Simulation summary

bare Si(111), with adatoms and rest atoms (2×2), one impact of a neutral 25 eV Ar atom, incident along the normal, on a line that passes 1.28 Å from Si 1.3 Å below the top and 1.35 Å from Si 1.8 Å below the top, slab at 0 K / PBEsol on r2SCAN geometries (remark: not checked against measurements; not converged with the k-mesh; one trajectory, not a mean) / E_final − E_initial (relaxed slab + outgoing species at rest vs. untouched slab + free projectile): 4.32 eV
fluorinated (-111) facet of m-HfO2 carrying 18.3 F per nm², one impact of a neutral 50 eV Ar atom, incident at 75° from the normal, on a line that passes 0.66 Å from F 1.8 Å above the top and 1.29 Å from F 1.0 Å above the top, slab at 0 K / PBEsol on r2SCAN geometries (remark: not checked against measurements; one trajectory, not a mean) / E_final − E_initial (relaxed slab + outgoing species at rest vs. untouched slab + free projectile): 1.27 eV